First-principles data

According to DFT (r2SCAN), neutral vanadium on the molybdenum site (site 2 of 3) in VMo₇ in R-3m, no. 166 (32-atom simulation cell, V-rich chemical potentials) has a formation enthalpy of -0.42 eV.
According to PET-MAD-S 1.6 (machine-learned potential), the neutral silver vacancy in PtAgF₆ in P-31c, no. 163 (48 atoms per supercell, pure elements as reference) has a formation enthalpy of 3.24 eV.
According to hybrid DFT (HSE06), neutral hydrogen in an interstitial position in PbSnSTe in P-1, no. 2 (32 atoms per supercell, pure elements as reference) (remark: doubtful: it includes the strain energy of another functional's geometry) has a formation enthalpy of 1.20 eV.
According to DFT-PBEsol, the neutral aluminum vacancy in Al₂O₃ in Cm, no. 8 (30-atom simulation cell, O-rich chemical potentials) has a formation enthalpy of 5.59 eV.
According to SCAN+rVV10, a neutral Co-on-N antisite in K2NaCoN6O12 in Fm-3 (44-atom cell, from the pure elements) (remark: doubtful: it includes the strain energy of another functional's geometry) has a formation enthalpy of 0.79 eV.
According to r2SCAN+D3(BJ)-ATM, the neutral tellurium vacancy (site 1 of 3) in Ga₄Al₄Te₃Se₅ in P3m1, no. 156 (48 atoms per supercell, pure elements as reference) has a formation enthalpy of 2.25 eV.
At the DFT (r2SCAN) level, neutral nickel on the gallium site (12-fold site) in YNi₄Ga₆ in P-6m2, no. 187 (33 atoms per supercell, pure elements as reference) shows a formation enthalpy of 0.59 eV.
At the r2SCAN+SOC level, a neutral Sc-on-Te antisite (site 2 of 3) in Sc4SiTe3 in P2/c (32-atom cell, from the pure elements) (remark: doubtful: it includes the strain energy of another functional's geometry) shows a formation enthalpy of 5.13 eV.
At the DFT (LDA) level, the neutral plutonium vacancy in C15 PuRu₂ (24-atom simulation cell, Ru-rich chemical potentials) (remark: doubtful: it includes the strain energy of another functional's geometry) shows a formation enthalpy of 3.19 eV.
According to DFT (r2SCAN), the neutral sulfur vacancy (next to 3 Ag and 1 Nb) in Ag₆TaNbS₈ in P-4m2, no. 115 (32 atoms per supercell, pure elements as reference) has a formation enthalpy of 2.61 eV.
At the DFT (r2SCAN) level, a neutral Au-on-Ca antisite (next to 2 Au and 14 Zn) in Ca3Au2Zn9 in C2/m (28-atom cell, from the pure elements) shows a formation enthalpy of 1.59 eV.
According to DFT-PBEsol, the neutral nickel vacancy (site 3 of 3) in Y₄Ni₃Bi₈ in P-4m2, no. 115 (30 atoms per supercell, pure elements as reference) has a formation enthalpy of 0.51 eV.
At the hybrid DFT (HSE06) level, the neutral lanthanum vacancy (14-fold site) in La₉Co₂Sn₃ in P-3m1, no. 164 (28 atoms per supercell, pure elements as reference) (remark: doubtful: it includes the strain energy of another functional's geometry) shows a formation enthalpy of 2.00 eV.
According to optB88-vdW, the neutral antimony vacancy (8-fold site) in RbMg₄Sb₃ in R-3m, no. 166 (32 atoms per supercell, pure elements as reference) (remark: doubtful: it includes the strain energy of another functional's geometry) has a formation enthalpy of 2.99 eV.
According to hybrid DFT (HSE06), neutral palladium on the hafnium site in Hf₂VPd₉ in P4/mmm, no. 123 (24 atoms per supercell, pure elements as reference) (remark: doubtful: it includes the strain energy of another functional's geometry) has a formation enthalpy of 4.21 eV.
According to vdW-DF2, neutral hydrogen in an interstitial position in Ca₂Ir₂GeSi in P4mm, no. 99 (24 atoms per supercell, pure elements as reference) (remark: doubtful: it includes the strain energy of another functional's geometry) has a formation enthalpy of -0.63 eV.
At the SevenNet-l3i5 (machine-learned potential) level, neutral hafnium on the rhodium site in Hf₃Rh₃Ni₂B in P-62m, no. 189 (27 atoms per supercell, pure elements as reference) shows a formation enthalpy of 1.50 eV.
At the vdW-DF2 level, neutral arsenic on the zirconium site (14-fold site) in Zr₆RhAs₂ in P31m, no. 157 (27 atoms per supercell, pure elements as reference) (remark: doubtful: it includes the strain energy of another functional's geometry) shows a formation enthalpy of 0.40 eV.
According to hybrid DFT (HSE06), the neutral zirconium vacancy (site 2 of 2) in ordered Zr₀.₇₅Ti₀.₂₅N in P-1, no. 2 (32 atoms per supercell, pure elements as reference) (remark: doubtful: it includes the strain energy of another functional's geometry) has a formation enthalpy of 2.45 eV.
At the vdW-DF3-opt2 level, the neutral aluminum vacancy in Hf₆RuAl₂ in P-62m, no. 189 (27 atoms per supercell, pure elements as reference) (remark: doubtful: it includes the strain energy of another functional's geometry) shows a formation enthalpy of 2.98 eV.
At the DFT (r2SCAN) level, a neutral Ga vacancy (site 4 of 6) in Ga6N5Sb in Pm (24-atom cell, from the pure elements) shows a formation enthalpy of 4.00 eV.
According to MACE-MPA-0 (machine-learned potential), neutral aluminum on the ruthenium site (site 2 of 2) in Ru₃CoNi₂Al₆ in I4/mmm, no. 139 (24 atoms per supercell, pure elements as reference) has a formation enthalpy of 1.73 eV.
At the DFT (r2SCAN) level, neutral iodine on the mercury site in KHgC₂N₂I in Cmcm, no. 63 (28 atoms per supercell, pure elements as reference) shows a formation enthalpy of 2.43 eV.
At the hybrid DFT (HSE06) level, neutral tin on the tellurium site (site 1 of 4) in Pb₂SnSeTe₂ in P1, no. 1 (24 atoms per supercell, pure elements as reference) (remark: doubtful: it includes the strain energy of another functional's geometry) shows a formation enthalpy of 1.89 eV.
At the DFT (r2SCAN) level, the neutral molybdenum vacancy (next to 6 Al and 8 Mo) in Mo₄Al₃ in I4/mmm, no. 139 (35-atom simulation cell, Al-rich chemical potentials) shows a formation enthalpy of 2.77 eV.
At the WC level, a neutral lanthanum self-interstitial in La₆Ge₂Te₃S in P-1, no. 2 (36 atoms per supercell, pure elements as reference) (remark: doubtful: it includes the strain energy of another functional's geometry) shows a formation enthalpy of 3.06 eV.
At the DFT-PBEsol level, neutral zinc on the cadmium site (4-fold site) in Cd₃ZnSn₂O₈ in Imm2, no. 44 (28 atoms per supercell, pure elements as reference) shows a formation enthalpy of -0.48 eV.
According to DFT-PBEsol, the neutral iodine vacancy (site 1 of 4) in Li₂MnI₅ in Cm, no. 8 (32 atoms per supercell, pure elements as reference) has a formation enthalpy of 0.91 eV.
According to DFT-PBEsol, the neutral germanium vacancy (next to 4 Sn) in ordered Sn₀.₅Ge₀.₅ in P-4m2, no. 115 (32-atom simulation cell, Ge-rich chemical potentials) (remark: doubtful) has a formation enthalpy of 0.79 eV.
According to hybrid DFT (HSE06), the neutral rhodium vacancy (site 3 of 3) in Sr₂YRh₄Sb₃ in P-4m2, no. 115 (30 atoms per supercell, pure elements as reference) (remark: doubtful: it includes the strain energy of another functional's geometry) has a formation enthalpy of 1.28 eV.
According to hybrid DFT (HSE06), neutral scandium on the magnesium site (next to 1 Mg, 3 Sc and 12 Zn) in Mg₃ScZn₈ in P3m1, no. 156 (36 atoms per supercell, pure elements as reference) (remark: doubtful: it includes the strain energy of another functional's geometry) has a formation enthalpy of -0.84 eV.
At the hybrid DFT (HSE06) level, the neutral hafnium vacancy (site 2 of 2) in Hf₄Nb₂C₃N₃ in P2/m, no. 10 (24 atoms per supercell, pure elements as reference) (remark: doubtful: it includes the strain energy of another functional's geometry) shows a formation enthalpy of 5.01 eV.